DFT results

compound, space group, system, theory, remark, result
perovskite SrTiO3 with 6 Ca for Sr and 6 Zr for Ti in 8 formula units, -, "one quasi-random cell, stress-free, space group P1, pseudocubic axes a ≤ b ≤ c", r²SCAN+rVV10, not checked against measurements; the perovskite cell's tilts and polarity may come from its cation order, mean interoctahedral B–X–B bond angle 149.4 degrees; maximum angular distortion of the unit cell from 90° 1.4 degrees
alpha-aluminum oxide, "R-3c, #167", "(Zn_Al–F_O) defect complex, charge +1, spin 1/2, about C1 symmetry, nucleus: F with 2 Al at 1.89 to 1.96 Å, part of the defect, 2.72 Å from the atom with the most spin", HSE06, in a test radical the isotropic part was over 25% off the all-electron value, smallest-magnitude ¹⁹F HFC tensor principal component -10.2 MHz; middle-magnitude ¹⁹F HFC tensor principal component -15.8 MHz; ¹⁹F principal hyperfine coupling constant (largest in magnitude) -17.1 MHz; core contribution to the ¹⁹F Fermi-contact hyperfine coupling 0.94 MHz
amorphous Ga-Zn oxide (Ga:Zn = 1:2), -, "Ga atom (bonded to 4 O at 1.81 to 1.86 Å), defect-free, quenched sample 4", HSE06 on r²SCAN geometries, such values missed their lab check; a learned potential made the glass, ⁷¹Ga quadrupole coupling constant (C_Q) 12.8 MHz
cleavage of the Si–H bond in Si(SiH3)3-H (Si cluster model) by aqueous HF2⁻, -, "associative attack at 1 molar etchant, with 6 more water molecules included explicitly", B3LYP-D4/C-PCM, this method missed its lab check, free-energy increase ΔG at 25 °C between the two states identified by ωB97M-V as setting the barrier 114.7 kJ/mol
amorphous In-Ga-Zn oxide (In:Ga:Zn = 3:1:2), -, "In atom (bonded to 7 O; to 6 O without the defect; 3.12 Å from the defect) at interstitial H (charge -1; as a hydroxyl; nearest metals Zn at 2.6 Å, In at 2.8 Å, Ga at 2.8 Å, In at 2.8 Å and Zn at 2.9 Å)", HSE06 on r²SCAN geometries, "such values missed their lab check, which had only other elements; a learned potential made the glass; it may ionize in a larger cell; metals trap two of the electrons, and in HSE06 such forms are almost never as stable as charge +1; the sign means little, as η is near 1", ¹¹⁵In quadrupolar coupling constant C_Q -219 MHz
aqueous H2O2 with HF oxidizing the Ge-Ge bond of the germanium model cluster GeH(GeH3)(OH)-GeH3, -, "stepwise oxidation mechanism, with 3 additional explicit waters, etchant as a preformed complex at 1 M", ωB97M-V/SMD//B3LYP-D4, this method missed its lab check, "Gibbs free energy of the reactant complex relative to the separated reactants at 25 °C 16.7 kJ/mol; Gibbs free energy change for forming the intermediate adduct from the separated reactants at 25 °C 21.4 kJ/mol; Gibbs free energy of TS2 (Ge–O formation, Ge–Ge and O–O cleavage, H transfer) relative to the separated reactants at 25 °C 134.8 kJ/mol; ΔG of the product complex vs. separated reactants (25 °C) -361.1 kJ/mol"
a shorted capacitor of polar (Pca21) Hf0.5Zr0.5O2 (001) between Ti-ended TiN(111) electrodes, -, "8 cation planes thick, ordered alloy, rock-salt TiN strained to fit the film, abrupt single-domain model, polarization counted from cubic fluorite, with 1/2 O removed and 1/2 N added for each outermost cation at its top interface, polarized toward the top interface", PBEsol on r²SCAN+rVV10 geometries, not checked against measurements; the film became distorted at an interface; the reference film became distorted at an interface, Δ(E_CBM − EF) at the top interface relative to the stoichiometric termination 0.11 eV
elementary step Mo(CH2CHCHCH2)2(CH2CHCHCH)* + * → Mo(CH2CHCHCH2)2* + CH2CHCHCH* on Mo(110), -, -, RPBE//rev-vdW-DF2, this method puts whole depositions too far uphill, reaction energy with each species adsorbed separately -0.04 eV
AuSn, P63/mmc, "NiAs-type structure, in tension along [0001], other stresses relaxed", PBEsol, not checked against measurements, engineering strain at the peak of the tensile stress–strain curve 7.5 %
"slab of GaN(0001) passivated with OH on ¾ of its uppermost Ga atoms and H2O on the remaining ¼, at an added HF coverage of 5.7 per nm²", -, "removal of one surface atom as GaF3(g), in-plane supercell area: 1.05 nm2", rev-vdW-DF2//r²SCAN+rVV10, "not checked against measurements; a rebuilt layer, which a real surface needn't reach; an upper bound; the polar slab has an unscreened field; the starting surface has a lower form", "minimum removal energy over the sites sampled, any ligands coming from the surface 2.84 eV"
CH3OH adsorbed on Rh(211) precovered with 1.7 (MeCp) per nm², -, 1.78 nm² cell, optB88-vdW//rev-vdW-DF2, the same calculation in rev-vdW-DF2 missed its lab check on clean surfaces; the layer has a lower arrangement that the search missed, energy of adsorption (negative = exothermic) -0.86 eV
"La-doped monoclinic ZrO2 (P21/c) with 6.25% of cation sites doped, charge-compensating O vacancies on 1.56% of O sites and uncompensated O vacancies on a further 3.12%", -, "unstressed, disorder represented by a single Zr30La2O61 quasirandom cell", r2SCAN, not checked against measurements, total energy difference with respect to the polar Pca2_1 polymorph -21.0 meV per formula unit
bare Ag(111), -, "ordered monolayer of the phosphonic acid C12H11O3P (R-PO(OH)2 → RPO3H* + ½ H2, R = biphenyl-4-yl), 3.47 molecules per nm², 1 per cell", rev-vdW-DF2, -, average number of bonds to the surface 3 per molecule; mean O_ads–Ag_surf bond length 2.38 angstrom
I-doped wurtzite CdSe (P6₃mc) with 6.25% of the Se sites replaced by I (1.1×10²¹ cm⁻³), -, "periodically repeated neutral impurity, at the pure host's r2SCAN+rVV10 lattice constants, SOC not included", r2SCAN, not checked against measurements, free electrons per dopant 1
homogeneous gas-phase protolytic reaction between Mo(CH2CHCH2)4 and HI producing Mo(CH2CHCH2)3I and CH3CHCH2, -, -, ωB97M-V//ωB97X-D3(BJ), this method missed its lab check on activation energies, H(TS) − ΣH(isolated starting reactants) at 298 K for step 1 of 2 on the singlet path 64.8 kJ/mol
a-In–Ga–Zn–O with cation ratio In:Ga:Zn = 4:1:1, -, "O atom (neighbours Ga at 1.82 Å (which has 4 O), In at 2.10 Å (4 O), In at 2.14 Å (5 O); 2.39 Å from the defect) at an O vacancy (charge 0; the missing O was bonded to 2 In and 1 Ga; nearest metals Ga at 1.6 Å, In at 1.8 Å, In at 2.5 Å, In at 3.3 Å and In at 3.5 Å)", LAK with a full core hole on r²SCAN geometries, such values missed their lab check; a learned potential made the glass, "O K-edge XAS onset shift vs. the same atom in the defect-free structure -0.26 eV; O K-edge XANES centroid shift (same atom, with defect minus without) -0.24 eV"
rutile germania, "P42/mnm, #136", "(Al_Ge–Al_Ge) defect complex, charge 0, spin 1, about Cs symmetry, nucleus: O with 2 Ge at 1.85 to 1.89 Å and 1 Al at 1.89 Å, 2.67 Å from the atom with the most spin, mean of 2 alike", HSE06, -, oxygen-17 hyperfine interaction tensor eigenvalue closest to zero -0.27 MHz; intermediate-magnitude principal value of the ¹⁷O hyperfine tensor 1.70 MHz; ¹⁷O HFC principal value Aii (greatest in magnitude) -6.92 MHz; A_iso^core(¹⁷O) 2.65 MHz
a-In–Ga–Zn–O with cation ratio In:Ga:Zn = 3:1:1, -, "Zn atom (bonded to 4 O; 2.69 Å from the defect) at interstitial H (charge -1; as a hydroxyl; nearest metals Zn at 2.4 Å, Zn at 2.7 Å, In at 2.7 Å, In at 2.9 Å and In at 2.9 Å)", HSE06 on r²SCAN geometries, "such values missed their lab check; a learned potential made the glass; metals trap two of the electrons, and in HSE06 such forms are almost never as stable as charge +1; includes a lasting rearrangement of the glass", ⁶⁷Zn C_Q -15.7 MHz
hydroxyl-covered hexagonal La2O3(0001) bearing 10.0 OH groups per square nanometer, -, "O atom (in CHO2; bonded to C, and to La of the surface; accepting 3 H bonds from O) of reacted HCOOH (split into CHO2 (on La) and H (on O)), at a coverage of 0.83/nm²", r²SCAN on r²SCAN+rVV10 geometries, "one of several forms of this termination; the surface is metastable, as it has a lower form; other products may be lower", Bader effective charge of oxygen in the ground state -1.30 e
clean Al(111) + 7.3 O/nm², -, "recoil ejection of AlO from the surface, whole AlO group kicked away from the surface along its normal, ligands shared with neighbours included, 8 Al-Al, 1 Al-O and 2 O-Al surface bonds, Al 0.70 Å below the topmost atom, 0.83 nm² slab cell at 0 K", r²SCAN+rVV10 on r²SCAN geometries, the same calculation in r2SCAN missed its lab check on differences between elements' cohesive energies, unrelaxed removal energy of neutral AlO (all atoms fixed) 8.34 eV
"O-precovered Ru(0001) (0.25 ML, hcp sites, 2×2)", -, "C atom (bonded to 2 H, N and C; C-N 1.47 Å, C-C 1.52 Å; one of 2 alike) of intact adsorbed SiH2(NEt2)2, at a coverage of 0.57/nm²", r²SCAN ΔSCF on r²SCAN+rVV10 geometries, "not checked against measurements; partly dissociated, with a bond stretched by over 18%; at best metastable, as a reacted form is lower; a bond of the surface opens", "core-level C 1s binding-energy shift (relative to C bonded to 2 H, N and C in gaseous SiH2(NEt2)2, after adding the adsorbate-free surface's work function) -0.49 eV; initial-state part of the C 1s shift (relative to C bonded to 2 H, N and C in gaseous SiH2(NEt2)2, after adding the adsorbate-free surface's work function) 1.23 eV; final-state (screening) part of the C 1s shift (relative to C bonded to 2 H, N and C in gaseous SiH2(NEt2)2, after adding the adsorbate-free surface's work function) -1.72 eV"
(101) surface of α-cristobalite SiO2 with 4.9 Q³ silanols/nm², -, "band of the rock of CH3 bonded to O (4 modes per cell) at the reacting site after the step O-Hf(OMe)3* + H2O → O-Hf(OH)(OMe)2* + MeOH (earlier: Hf(OMe)4 monomer binds at O-H and loses OMe as MeOH), slab model with a cell area of 1.6 nm²", r²SCAN+rVV10, not checked against measurements; the product may have lower forms, "integrated IR absorption intensity per cell, polarised along the surface normal 6.1 km/mol"
a single Zn adatom on bare RuAl(110), -, -, rev-vdW-DF2, -, "distance to the closest Ru atom at the transition state for the easiest surface hop 2.40 angstrom; saddle-point height over the outermost atom of the clean surface, lowest-energy hopping path 2.40 angstrom; q_Bader at the saddle point of the easiest hop 0.17 e; size of the adatom's Hirshfeld spin moment at the activated state of the easiest hop 0.00 Bohr magnetons"
a-In–Ga–Zn–O with cation ratio In:Ga:Zn = 2:1:2, -, "O atom (bonded to 3 In at 2.10 to 2.15 Å), non-defective cell, melt-quench realization 6", HSE06 on r²SCAN geometries, such values missed their lab check; a learned potential made the glass, nuclear quadrupole coupling constant C_Q of ¹⁷O 3.15 MHz
(110)-stacked superlattice of perovskite-structured BaTiO3 and BaSnO3, -, "2 and 2 cation planes in turn, stress-free, space group Pma2, pseudocubic axes a ≤ b, single domain at 0 K and fixed strain", r²SCAN+rVV10 with PBEsol's Born charges and ε∞, "this method missed its lab check; the cell is polar, so this may be a frozen ferroelectric's response", out-of-plane εr between E = ±1 MV/cm 31.9; polarization change ΔP⊥ under 1 MV/cm applied normal to the layers 2.73 μC/cm²; out-of-plane ESD at 1 MV/cm 1.37 J/cm³
2H-MoS2 (P63/mmc) with Sb on 2.08% of the S sites (7.7×10²⁰ cm⁻³), -, "bulk layered crystal, periodic array of neutral dopants, at the undoped r2SCAN+rVV10 lattice, no spin-orbit coupling", LAK on r²SCAN+rVV10 geometries, the same calculation in HSE06 missed its lab check, "optical effective mass of the undoped host at the same hole concentration in the rigid-band approximation 0.853 m₀; unscreened plasma frequency ħω_p (rigid-band model of the undoped host, same hole density) 1.11 eV"
monoclinic HfO2, P21/c, "Si on Hf's site next to Sn on Hf's site, charge -1, spin 1/2, about C1 symmetry, nucleus: Hf with 7 O at 2.05 to 2.26 Å, 4.02 Å from the atom with the most spin", DD-PBE0 on HSE06 geometries, this charge is never the stable one, spin-up minus spin-down electron count in the atom's Voronoi cell 0.007 electrons
beta-Ga2O3, C2/m, "interstitial Al, charge +3, no free-carrier scattering, 1e20 defects/cm³, 300 K, relaxation-time approximation", r²SCAN + T-matrix and Boltzmann transport, this method missed its lab check on dopants that give free carriers; the defect's scattering is probably a little low, 50% accumulation frequency of the lattice thermal conductivity 1.7 THz; MFP below which phonons contribute 50% of the lattice thermal conductivity 97 nm
free-standing 1T-ZrS2 monolayer with Fe at the Zr site, -, -, r²SCAN+rVV10, not checked against measurements, formation energy when neutral (from bcc Fe and hcp Zr) 5.37 eV
vanadium on Mo's site beside O on Se's site in free-standing monolayer 2H-MoSe2, -, -, HSE06, "a hybrid suits the metal reservoir poorly; a lower bound, as the guest's own compounds aren't counted; not checked against measurements", "formation energy E_f (q = 0, Mo-rich, μ_V from bcc V, μ_O from O2 gas) -2.37 eV; formation energy E_f (q = 0, Se-rich, μ_V from bcc V, μ_O from O2 gas) -3.53 eV"
orthorhombic rhodium silicide (RhSi), "Pnma, #62", "vacancy-mediated migration of manganese, at a Rh lattice site with a paired Rh vacancy, cell axes ordered b < a < c", r2SCAN, not checked against measurements; an upper bound; activation energies built on it missed their lab check, "energy barrier for migration parallel to [010] 3.02 eV; in-plane (001) migration barrier, upper bound 3.28 eV; upper-bound activation energy for migration in three dimensions 3.49 eV; energy of the highest solute–vacancy exchange transition state above the lowest-energy solute–vacancy pair 2.06 eV"
reaction TiF4* → TiF3* + F* on Al-terminated γ-TiAl(110) precovered with 8.8 CH3 per nm², -, periodic surface cell of 1.37 square nanometres, RPBE//rev-vdW-DF2, "the layer has a lower arrangement that the search missed; the barrier may be too high, as the path starts above the reactants' lowest state; the surface itself rearranges; the layer rearranges into a higher form than its reference, and a lower one may exist; the search may have missed a lower arrangement of the layer; may include a further rebuilding of the surface; the layer is metastable; any barrier to entering the layer is left out", transition-state energy relative to the gas-phase reactant 1.82 eV